Calculated properties

cadmium chloride in No. 115, nanosheet, 5 layers by r2SCAN+D3(BJ) (remark: doubtful: the cell may not be fully relaxed) -> cleaving energy 0.21 J m-2
monoclinic gallium(III) selenide, neutral Se vacancy (site 3 of 3), 30-atom cell by GGA-PBEsol -> average outward relaxation of the first-neighbor shell around the defect -0.113 Å, maximum atomic displacement in the host lattice 0.697 Å
titanium monosilicide in No. 65 by PET-OMAD-S (machine-learned potential) -> ΔH_f -0.62 eV atom⁻¹; vs measured: TiSi (orthorhombic, Pnma): formation enthalpy -39.2 kcal/mol
cubic Ag2O in Pn-3m, (111) surface, 8.3 Å film by PBE+D3(BJ) -> calculated lowest direct bandgap 0.601 eV; vs measured: bulk Ag2O (Pn-3m): band gap 1.2 eV
TiNbO4 in Cmmm, (010) surface, 6.8 Å film by GGA-PBEsol (remark: doubtful: it includes the strain energy of another functional's geometry) -> E_surf 0.61 J m-2
HfAl(11-20) surface in No. 187, 6.1 Å film by GGA-PBEsol (remark: doubtful: it includes the strain energy of another functional's geometry) -> E_surf 1.60 J m-2
PtIr(11-20) surface in No. 166, 5.5 Å film by GGA-PBEsol -> mean nearest-neighbor separation 2.568 Å, film thickness measured between the outermost atomic centers 4.037 Å, smallest interatomic separation 2.543 Å
PtNiGe2 in No. 31 by GGA-PBEsol -> electronic DOS in a window of about ±0.4 eV centered on the Fermi energy 0.326 states/eV per atom
CoNi2Si6(100) surface in No. 139, 5.7 Å film by GGA-PBEsol -> electronic DOS in a window of about ±0.2 eV centered on the Fermi energy 0.518 states/eV per atom
NbSn2 in No. 70, Sb incorporated on the Sn sublattice (site 2 of 2), 4.17% Sb by GGA-PBEsol -> electronic DOS in a window of about ±0.4 eV centered on the Fermi energy 0.524 states/eV per atom
YTlGe(010) surface in No. 63, 5.2 Å film by GGA-PBE -> E_surf 0.91 J m-2
Cd2HgTe3(100) surface in No. 119, 9.4 Å film by GGA-PBE -> calculated lowest direct bandgap 1.026 eV
Cs2ClI in R-3m, (11-20) surface, 10.0 Å film by PW91 (remark: doubtful: it includes the strain energy of another functional's geometry) -> E_surf 0.13 J m-2
marcasite-type nickel diantimonide by LDA -> ΔH_f -0.15 eV atom⁻¹; vs measured: formation enthalpy -74.1 kJ/mol (ε)
ordered LiCl0.75Br0.25 in No. 65, Se incorporated on the Br sublattice, 1 in 4 by LDA -> energy of substitution 3.38 eV
theta-Al2O3 in C2/m, (001) surface, 16.3 Å film by LDA -> ionization potential (IP) 6.89 eV
WMoC in No. 156 by PET-MAD-S 1.6 (machine-learned potential) -> atomic volume 12.5 A^3/atom
CdZn2S2Se(100) surface in No. 119, 9.9 Å film by PBEsol+D3(BJ) -> calculated lowest direct bandgap 1.664 eV
Ga4P3N in No. 215, neutral N self-interstitial, 32-atom cell, from the pure elements by GGA-PBE -> defect formation energy 1.76 eV
Ga2Al2SiO8(001) surface in No. 12, 22.3 Å film by LDA (remark: doubtful: it includes the strain energy of another functional's geometry) -> E_surf 2.04 J m-2
Zn3GaAlO6 in No. 160, Mg incorporated on the Ga sublattice, 1 in 4 by PBEsol+D3(BJ) (remark: doubtful) -> net spin magnetisation per cell 0.255 μB, largest atomic spin magnetic moment 0.051 μB
InGaNAs in No. 156 by SevenNet-0 (machine-learned potential) -> C11 35.74 GPa, C12 40.39 GPa, C13 47.59 GPa, C33 97.95 GPa, C44 12.41 GPa
HfSnSi2O8 in No. 119 by r2SCAN+rVV10 -> CBM effective mass 0.43 m0
ordered InGa0.5Al0.5O3 in No. 187, Cl incorporated on the O sublattice (next to 1 Al), 1 in 24 by LDA -> calculated largest energy gap near the Fermi level 1.802 eV, calculated energy gap between occupied and unoccupied states 0.000 eV
ordered Ge1.5Sn1.5N4 in No. 6 by PBEsol+D3 (remark: doubtful) -> orientationally averaged effective hole mass (harmonic average) 0.980 m0
InTiF4 in P-43m, (110) surface, 7.3 Å film by GGA-PBE -> film thickness measured between the outermost atomic centers 5.836 Å
indium nitride, (110) slab, about 8 Å thick, with Sc for the outermost In by GGA-PBEsol (remark: doubtful: the gap is so narrow that the bands may be crossed or inverted) -> calculated bandgap energy 0.04 eV
ordered Ga0.75Al0.25P0.25As0.75(010) surface in No. 8, 9.9 Å film by HSE06@PBE -> calculated lowest direct bandgap 1.810 eV
ordered Zn0.5Hg0.5Se0.5Te0.5 in No. 160 by GGA-PBE -> ΔH_f -0.32 eV atom⁻¹
tetragonal potassium bifluoride(100) surface, 13.7 Å film by r²SCAN -> calculated bandgap energy 7.82 eV
tantalum carbide, (110) slab, about 8 Å thick, with W for the outermost Ta by rSCAN -> electronic DOS in a window of about ±0.2 eV centered on the Fermi energy 0.529 states/eV per atom
In3Al2GaZn3O12 in No. 8 by SevenNet-l3i5 (machine-learned potential) -> Voigt–Reuss–Hill shear modulus 57.89 GPa, aggregate Young's modulus Y (VRH) 154.9 GPa, maximum zone-centre phonon frequency ω_max of the modelled cell 628.7 cm⁻¹, enthalpy of mixing ΔH_mix from the R3m end members InGaZnO4 and InAlZnO4 -0.950 meV atom⁻¹